First-principles data

Q: What does RPBE ΔSCF on r2SCAN+rVV10 geometries give for an Al atom (bonded to 2 C and Cl, and to Ni of the surface) of intact adsorbed AlMe2Cl on bare NiAl(110) (coverage 1.08 per nm²) (remark: not checked against measurements)?
A: The core-level Al 2p3/2 binding-energy shift (relative to Al bonded to 2 C and Cl in gaseous AlMe2Cl, after adding the adsorbate-free surface's work function) is -3.18 eV.

Q: What does r2SCAN ΔSCF on r2SCAN+rVV10 geometries give for a surface Al atom (bonded to 6 Ru and 3 Al, and to 2 C and Cr of the adsorbate; 0.1 Å below the adsorbate-free surface's top heavy atom; one of 2 alike) beside intact adsorbed Cr(CO)6 on bare (110) face of RuAl (coverage 1.00 per nm²) (remark: its lab check passed, but had no case like this; at best metastable, as a reacted form is lower)?
A: The core-level Al 2p3/2 binding-energy shift (relative to the substrate's own line) is 0.72 eV, the initial-state part of the Al 2p3/2 shift (relative to the substrate's own line) is 0.70 eV and the final-state (screening) part of the Al 2p3/2 shift (relative to the substrate's own line) is 0.02 eV.